{"compound": "monoclinic PdGeSeS2", "space_group": "#12", "method": "r2SCAN+rVV10", "distance to the next valence band [eV]": 0.10}
{"compound": "hexagonal Mg14CuAl", "space_group": "#187", "method": "r²SCAN", "width of hyperbolic range [eV]": 0.00, "mean interband ε2 from 800 to 2500 nm": 83}
{"compound": "orthorhombic CaMgB14", "space_group": "#74", "method": "r²SCAN", "shear modulus [GPa]": 211, "Young's modulus [GPa]": 461, "Poisson ratio": 0.09, "density [g/cm³]": 2.75, "hydrostatic bulk modulus [GPa]": 188, "universal anisotropy index": 0.05}
{"compound": "orthorhombic CaLaRhCu", "space_group": "#38", "method": "r²SCAN", "wavelength (dip in reflectance) [nm]": 440, "reflectance (dip in reflectance) [%]": 45}
{"compound": "monoclinic PdPt8Al2", "space_group": "#12", "method": "r²SCAN", "states at the Fermi level per eV per atom of its element (Pd 4d)": 0.62, "states at the Fermi level per eV per atom of its element (Pt 5d)": 0.72, "states at the Fermi level per eV per atom of its element (Al 3p)": 0.14}
{"compound": "PuPt4Au", "space_group": "F-43m", "method": "r²SCAN", "states at the Fermi level [per eV per atom]": 0.78}
{"compound": "tetragonal LaMgAu2Ga", "space_group": "#119", "method": "r²SCAN", "wavelength (dip in reflectance) [nm]": 480, "reflectance (dip in reflectance) [%]": 46}
{"compound": "Ba6ThO8", "space_group": "Fm-3m", "method": "r2SCAN shifted to the HSE06 gap", "refractive index at long wavelengths": 1.86, "electronic permittivity": 3.45, "refractive index at 589 nm": 1.89, "Abbe number": 33, "onset of direct absorption at 1 per μm [eV]": 4.34, "calculated onset above band gap [eV]": 0.25}
{"compound": "monoclinic Ce2NbWN6", "space_group": "#14", "method": "r²SCAN", "energy of formation [eV per atom]": -1.32}
{"compound": "SrZnUO5", "space_group": "C2/c", "method": "r²SCAN", "nearest neighbours (Zn–O) [Å]": 1.94, "nearest neighbours (U–O) [Å]": 2.02, "nearest neighbours (Sr–O) [Å]": 2.46}
{"compound": "hexagonal NdCo4B", "space_group": "#191", "method": "r²SCAN", "mean Bader charge (Nd) [e]": 1.45, "mean Bader charge (Co) [e]": -0.23, "mean Bader charge (B) [e]": -0.53}
{"compound": "orthorhombic AuSn2Bi", "space_group": "#63", "method": "r2SCAN+rVV10", "plasma frequency [eV]": 5.63, "rms Fermi velocity [×10⁵ m/s]": 9.89, "resistivity times mean free path [×10⁻¹⁶ Ω m²]": 16.6, "lowest plasma frequency [eV]": 2.69, "highest plasma frequency [eV]": 7.62, "resistivity times mean free path along best axis [×10⁻¹⁶ Ω m²]": 10.3}
{"compound": "LaY2MgN", "space_group": "P4/mmm", "method": "r²SCAN", "interband ε2 (3 eV)": 8.7, "interband ε2 (5 eV)": 4.2}
{"compound": "RbMgCl3", "space_group": "P63/mmc", "method": "r2SCAN+rVV10", "mean electron mass [electron masses]": 0.38}
{"compound": "RaAgTeF", "space_group": "P4/nmm", "method": "r2SCAN+rVV10", "mean Bader charge (Ag) [e]": 0.12, "mean Bader charge (Ra) [e]": 1.60, "mean Bader charge (Te) [e]": -0.84, "mean Bader charge (F) [e]": -0.88}
{"compound": "HgMnCl4", "space_group": "R-3m", "method": "r2SCAN+U+rVV10", "mean electron mass [electron masses]": 0.65}